First-principles data

reduced-density amorphous InGaZnO4 (ρ = 5.53 g cm⁻³), Zn atom (bonded to 4 O; 3.09 Å from the defect) at interstitial H (charge -1; as H on metal; nearest metals Zn at 1.6 Å, Zn at 1.7 Å, Zn at 2.9 Å, Zn at 3.1 Å and In at 3.3 Å) | r2SCAN (remark: not checked against measurements; a learned potential made the glass; usually not the lowest form at this charge; without the cell's charged background, about 0.2 eV higher per unit of positive charge; with the core hole its sign may differ) | initial-state zinc 1s core-electron binding energy minus its mean value in the film without defects 0.43 eV | change in the atom's initial-state Zn 1s binding energy on introducing the defect -0.07 eV